DFT results

HSE06 hybrid DFT run on 4H-SiC in P63mc, Sc on Si's site next to a vacancy of C, 4H polytype, charge 0, spin 1/2, on the hexagonal site of C and the quasi-cubic site of Si, about Cs symmetry, nucleus: C with 4 Si at 1.87 to 1.90 Å, 4.9 Å from the atom with the most spin, mean of 2 alike finished: A_iso(¹³C) = 19.4 MHz, anisotropic ¹³C HFC A_aniso (A∥ = A_iso + 2A_aniso) = 2.86 MHz, Voronoi spin population of the atom = 0.032 electrons, spin-up minus spin-down s occupation in the atom's PAW sphere = 0.003 electrons, integrated p spin density inside the atomic PAW sphere = 0.013 electrons